First-principles data

compound	system	theory	remark	result
GaAs (F-43m) with Ca on 1.56% of the Ga sites (3.4×10²⁰ cm⁻³)	periodic array of neutral dopants, at the undoped r2SCAN lattice, no spin-orbit coupling	LAK on r²SCAN geometries	the same calculation in HSE06 missed its lab check	rigid-band blue shift of the absorption edge of the undoped host at the same hole density 0.281 eV; rigid-band m*_opt of the dopant-free host at matched hole concentration 0.410 m₀; rigid-band unscreened plasma energy of the pristine host at equal hole density 1.07 eV
wurtzite CdSe (P63mc) with Br on 2.78% of the Se sites (4.9×10²⁰ cm⁻³)	periodic array of neutral dopants, at the undoped r2SCAN+rVV10 lattice, no spin-orbit coupling	LAK on r²SCAN geometries	the same calculation in HSE06 missed its lab check	shift of the absorption onset to higher energy on filling the rigid bands of the undoped host with as many electrons 1.159 eV; m*_opt (undoped host, rigid bands, same electron concentration) 0.337 m₀; bare plasma frequency ωp of the pristine host under rigid-band n-type doping to the same carrier density 1.41 eV
GaSb (F-43m) with Sn on 3.12% of the Ga sites (5.5×10²⁰ cm⁻³)	periodic array of neutral dopants, at the undoped r2SCAN+rVV10 lattice, no spin-orbit coupling	r²SCAN	the same calculation in HSE06 missed its lab check; the sampled k-points may miss some valleys	optical band gap widening (undoped host, same electron concentration, jellium background) 0.587 eV; electron optical effective mass (undoped host, same electron concentration, jellium background) 0.170 m₀; unscreened plasma energy Ep of the undoped host with an equal conduction-electron density on a uniform positive background 2.11 eV
R3m γ-InSe with 2% Cl_Se (Cl concentration 3.4×10²⁰ cm⁻³)	bulk layered crystal, periodic array of neutral dopants, site beside 3 In (in its layer's upper half, along z), at the undoped r2SCAN+rVV10 lattice, no spin-orbit coupling	TASK on r²SCAN+rVV10 geometries	the same calculation in HSE06 missed its lab check	shift of the absorption onset to higher energy on filling the rigid bands of the undoped host with as many electrons 0.752 eV; m*_opt (undoped host, rigid bands, same electron concentration) 0.362 m₀; bare plasma frequency ωp of the pristine host under rigid-band n-type doping to the same carrier density 1.14 eV